DFT results

GW (G0W0 from PBE) run on AlGa2PAs2 [P3m1, no. 156] finished: calculated smallest valence-to-conduction band gap at the same k-point = 1.504 eV
HSE03 run on TiAlPbLaO6 [F-43m, no. 216] finished: calculated smallest valence-to-conduction band gap at the same k-point = 3.816 eV